Simulation summary

| Formula | Symmetry | System | Theory | Remark | Result | experiment |
|---|---|---|---|---|---|---|
| FeTa4P | P4/mcc, no. 124 | Zn_Fe, 1 in 4 | PBEsol+DMFT | - | largest persistent d-electron local moment in the paramagnet 0.238 Bohr magnetons; max. instantaneous d moment 1.745 Bohr magnetons | - |
| ZrTiCrN3 | I4mm, no. 107 | - | r²SCAN+rVV10 | - | net spin moment 0.4 Bohr magnetons per atom | - |
| BiAg5Mg4 | P4/mmm, no. 123 | Sb_Bi, 1 in 4 | PBEsol | - | substitutional energy 0.1 eV | - |
| PdMnTe4 | C2/m, no. 12 | (010) facet, 8.0 Å film | r²SCAN | - | net spin moment 0.6 Bohr magnetons per atom | - |
| Zr2Hf2CN | Cmmm, no. 65 | (100) facet, 3.8 Å film | GAM | doubtful: it includes the strain energy of another functional's geometry | E_surf 2.3 J/m2 | - |
| ZnNi2SrF8 | Cmmm, no. 65 | S_F (next to 2 Ni and 1 Zn), 1 in 32 | DSH | - | calculated maximum gap around the Fermi energy 5.459 eV; calculated energy gap between occupied and unoccupied states 5.459 eV; total spin magnetic moment of the cell 17 Bohr magnetons; maximum site-projected spin moment 1.880 Bohr magnetons | - |
| Co2NiCu2 | R-3m | - | EAM (force field) | - | G_Hill 63.44 GPa; polycrystalline Young's modulus (Hill) 166.6 GPa; C11 263.2 GPa; C12 107.5 GPa; C13 80.66 GPa; C33 270.6 GPa | - |
| In2Cd2O5 | R3m, no. 160 | (11-20) facet, 3.5 Å film | HSE06 | - | calculated minimum direct band gap 2.221 eV | - |
| Cu6Pd6Ca | C2/m, no. 12 | neutral V_Cu (site 2 of 2), 26-atom cell | HSE06 | - | DOS within ~0.4 eV of E_F 0.224 states/eV per atom | - |
| Pd2Zr | I4/mmm, no. 139 | - | PBEsol | - | lattice parameter along the a axis 3.416 Å; unit-cell parameter c 8.609 Å | a = 3.426, c = 8.644 Å (MoSi2 type) |
| BiZnBaSb | I4/mmm, no. 139 | - | PET-OMAD-S (machine-learned potential) | - | minimum optical phonon frequency ω_min at the Γ point (imaginary modes negative) 21.20 cm⁻¹ | - |
| InNiPtHf | F-43m, no. 216 | (110) facet, 11.3 Å film | HISS+SOC | - | DOS within ~0.2 eV of E_F 0.356 states/eV per atom | - |